Calculated properties

Within optB88-vdW, TiGeSi2O8 (Immm) (-1.6% biaxial strain in the (001) plane) is found to have a calculated minimum direct band gap of 1.558 eV.